* PrMo2Si2C [P4/mmm], biaxial ε_∥ = -1.5%, (001) plane: r2SCAN average DOS within approximately ±0.2 eV of the Fermi level 0.465 states/eV per atom, strain energy 10.41 meV/atom, mean in-plane normal stress in the tension-positive convention -6.990 GPa
* LaPdInGa2 [Imm2], biaxial ε_∥ = +3%, (100) plane: r2SCAN maximum distance from In to its first-shell neighbors 2.803 angstrom, strain perpendicular to the (100) plane -2.547 %
* lanthanum yttrium oxide [R-3], under 3 GPa pressure: DD-r²SCANH computed band gap 6.37 eV
* CoPt2Ni3 [Pmmm], at 4 GPa: r2SCAN reflectance (589 nm) 68.42 %, optical constant n at 589 nm 2.572, extinction coefficient k at 589 nm 4.452, optical constant n at 193 nm 1.267, extinction coefficient k at 193 nm 1.632
* Ag2HfS2Se [C2/m], +1% uniaxial strain along [010]: r2SCAN (remark: doubtful) CBM effective mass 2.47 m_e
* KNa2Cl3 [P-3m1]: HSE06 cell volume per atom 25.4 Å3/atom
* BaZrP2 [P4/nmm]: SOGGA average DOS within approximately ±0.2 eV of the Fermi level 0.091 states/eV per atom
* BaScRhO6 [P-31c], ε_biax = -3% in the (0001) plane, all other strains zero: PBEsol average DOS within approximately ±0.4 eV of the Fermi level 0.616 states/eV per atom, near-E_F spin polarization 22.68 %, highest spin magnetic moment among all atomic sites 0.704 μ_B, strain energy 21.55 meV/atom, mean in-plane normal stress in the tension-positive convention -7.711 GPa
* Al2SSe2 [Cc], -0.5% uniaxial strain parallel to [001]: HSE06 computed minimum direct band gap 3.728 eV, m_h* (harmonic average over directions) 1.396 m_e, strain energy 0.151 meV/atom, uniaxial normal stress (compression negative) -0.366 GPa
* Mn2SeTe [P3m1]: optB88-vdW (remark: not the ground state) net magnetization 2.46 μ_B/atom
* Cs2Ba2PAs [P4mm]: LDA formation energy -0.88 eV per atom
* KInP2S7 [C2], under 0.5 GPa pressure: LDA computed minimum direct band gap 1.990 eV
* ZrNi7 [P-6m2], at the lattice parameters of TaNi7: PBEsol computed band gap 0.00 eV
* Mn4CoPtNi4 [P4/m]: PBEsol (remark: not the ground state) bulk elastic modulus 180 GPa
* Hf3TiFe4 [P4/mmm]: PBEsol (remark: without LO-TO splitting) highest Γ-point phonon frequency 326 cm⁻¹
* Fe3Ni5 [Cmmm]: EAM (force field) (remark: without LO-TO splitting) highest Γ-point phonon frequency 308 cm⁻¹
* Cu3AgGa2Al2Te8 [C2], biaxial ε_∥ = -0.8%, (001) plane: PBEsol cell volume per atom 27.3 Å3/atom
* La4PdO8 [Cmmm]: r2SCAN m_h* (harmonic average over directions) 3.388 m_e
* Sn9Si2C [P3m1]: r2SCAN cell volume per atom 29.2 Å3/atom
* RuNiCu5Al [Pmm2]: LAK reflectance (589 nm) 61.22 %, optical constant n at 589 nm 3.192, extinction coefficient k at 589 nm 3.918, optical constant n at 193 nm 1.450, extinction coefficient k at 193 nm 1.913
* Ge3Si2C [Cm], biaxial ε_∥ = -1%, (001) plane: r2SCAN cell volume per atom 17.3 Å3/atom
* Cu5Sn [Cmmm], under 16 GPa pressure: LDA (VWN) average DOS within approximately ±0.2 eV of the Fermi level 0.270 states/eV per atom
* TiIrGa [P63/mmc]: PBEsol formation energy -0.72 eV per atom
* Mg2Fe3Ga [R-3m]: SevenNet-l3i5 (machine-learned potential) bulk elastic modulus 88 GPa